* 4H-SiC in P63mc, Be on Si's site next to Sc on Si's site, 4H polytype, charge 0, spin 1/2, on the quasi-cubic site of Si and the quasi-cubic site of Si, about C1 symmetry, nucleus: C with 1 C at 1.50 Å, 2 Si at 1.90 to 1.91 Å and 1 Be at 1.91 Å, with the most spin: HSE06 hybrid DFT A_iso(¹³C) 19.4 MHz, anisotropic ¹³C HFC A_aniso (A∥ = A_iso + 2A_aniso) 25.1 MHz, Voronoi atomic spin population ρ 0.262 electrons, s-orbital spin population in the atom's PAW sphere 0.007 electrons, spin-up minus spin-down p occupation in the atom's PAW sphere 0.132 electrons